At the r2SCAN+rVV10 level, W5Se8Te2 (P3m1) shows a formation energy from the elements of -0.23 eV per atom.
According to r²SCAN, Rb2TeCl4I2 (I4/m) (remark: without LO-TO splitting) has a top zone-centre optical mode of 261 cm⁻¹.